[LAK] TiTaAl₆ in P4/mmm, tetragonal, neutral vacancy on the Ta sublattice, 32-atom supercell, referenced to the pure elements (remark: doubtful: it includes the strain energy of another functional's geometry): defect formation energy = 1.93 eV
[DFT-PBE] ordered Mg₀.₅Zn₀.₅O in P4/mmm, tetragonal, Bi on the Zn site, +3% (001) epitaxial strain, dopant fraction 1/8: substitution energy = 3.86 eV
[DFT-PBEsol] TiVSi₄ in Amm2, orthorhombic, (010) surface plane, t_film = 5.2 Å: mean distance to the nearest neighbour = 2.470 Å, distance between the film's outermost nuclei = 3.816 Å, shortest distance between two atoms = 2.397 Å
[DFT-PBE] fcc palladium, (111) surface plane, t_film = 6.7 Å: density of states within about 0.2 eV of the Fermi level = 2.381 states/eV per atom